| Formula | Functional | Remark | Activation barrier from the adsorbed reactant [eV] |
|---|---|---|---|
| the reaction CH2CCH* → CH2CC* + H* on Mo(111) | RPBE//rev-vdW-DF2 | - | 0.53 |
| cyclo[C(CH₂CH₃)(O)CHCCHCHCH]_ad → CH₃CH₂C(O)CHCCHCHCH_ad on the (0001) surface of Ru | r2SCAN+rVV10//rev-vdW-DF2 | the same calculation in rev-vdW-DF2 missed its lab check | 0.88 |
| CHCHCHCHC* → CCHCHCHC* + H* on Ir(211) | optB88-vdW//rev-vdW-DF2 | the same calculation in rev-vdW-DF2 missed its lab check | 0.41 |